DFT results

Co₂SSe₂ (space group R3̄m, rhombohedral) was studied in rev-vdW-DF2, where its density equals 6.443 g/cm³, its ⟨dNN⟩ equals 2.337 Å, its unit-cell edge length a equals 3.391 Å, its lattice parameter c equals 23.91 Å and its average nearest-neighbor distance at the 6-coordinate Co site equals 2.367 Å. Zr₃SiP (space group Cmcm, orthorhombic) was studied in r2SCAN, where its density equals 5.569 g/cm³, its ⟨dNN⟩ equals 2.554 Å, its unit-cell edge length a equals 3.705 Å, its lattice parameter b equals 11.57 Å, its lattice parameter c equals 9.259 Å and its average nearest-neighbor distance at the 6-coordinate P site equals 2.531 Å. InB₃AsSb₃ (space group Amm2, orthorhombic) was studied in r2SCAN, where its density equals 5.849 g/cm³, its ⟨dNN⟩ equals 2.260 Å, its unit-cell edge length a equals 3.850 Å, its lattice parameter b equals 7.783 Å, its lattice parameter c equals 11.13 Å and its average nearest-neighbor distance at the 4-coordinate B site equals 2.321 Å. Sc6CoNi (space group Cmmm) was studied in PBEsol, where its density equals 4.134 g/cm³ and its ⟨dNN⟩ equals 2.792 Å. When CaH2 (distorted PbCl2 type, Pnma) is measured, the density is 1.9 g/cm³. calcium hydride (CaH₂) (space group Fm3̄m, cubic) was studied in HSE06, where its density equals 1.750 g/cm³, its ⟨dNN⟩ equals 2.350 Å, its unit-cell edge length a equals 5.426 Å and its shortest interatomic distance involving Ca equals 2.350 Å. Within r2SCAN, Al₅CuSe₆S₂ (space group R3m, rhombohedral) is found to have a density of 4.365 g/cm³, a ⟨dNN⟩ of 2.377 Å, a unit-cell edge length a of 7.348 Å, a lattice parameter c of 17.97 Å and a mean radius of the first coordination shell around the aluminum site of 2.509 Å. Mg₂Ga₂Sn₃ (space group P1̄, triclinic) was studied in PBEsol, where its density equals 5.552 g/cm³, its ⟨dNN⟩ equals 2.852 Å, its unit-cell edge length a equals 3.374 Å, its lattice parameter b equals 6.432 Å and its lattice parameter c equals 8.228 Å. Within PBEsol, Zn₂Sn₂HgTe₅ (space group P1, triclinic) is found to have a density of 6.711 g/cm³, a ⟨dNN⟩ of 2.719 Å, a unit-cell edge length a of 6.611 Å, a lattice parameter b of 7.043 Å, a lattice parameter c of 7.542 Å and an average nearest-neighbor distance at the 6-coordinate Zn site of 3.102 Å. Within r2SCAN, Ni₆Al₅Sn (space group Cmmm, orthorhombic) is found to have a density of 6.788 g/cm³, a ⟨dNN⟩ of 2.468 Å, a unit-cell edge length a of 4.081 Å, a lattice parameter b of 12.28 Å, a lattice parameter c of 5.912 Å and an average nearest-neighbor distance at the 8-coordinate Sn site of 2.590 Å. Ir₅Ni₂Ge₄ (space group P3m1, trigonal) was studied in r2SCAN, where its density equals 14.24 g/cm³, its ⟨dNN⟩ equals 2.479 Å, its unit-cell edge length a equals 4.041 Å, its lattice parameter c equals 11.28 Å and its mean radius of the first coordination shell around the iridium site equals 2.762 Å. MgHgCdSe₃ (space group P3m1, trigonal) was studied in r2SCAN, where its density equals 5.627 g/cm³, its ⟨dNN⟩ equals 2.620 Å, its unit-cell edge length a equals 4.313 Å, its lattice parameter c equals 21.04 Å and its average nearest-neighbor distance at the 4-coordinate Se site equals 2.638 Å. Within r2SCAN, Ru₅Mo₃ (space group P4/mmm, tetragonal) is found to have a density of 11.17 g/cm³, a ⟨dNN⟩ of 2.593 Å, a unit-cell edge length a of 3.156 Å, a lattice parameter c of 11.84 Å and an average nearest-neighbor distance at the 8-coordinate Ru site of 2.709 Å.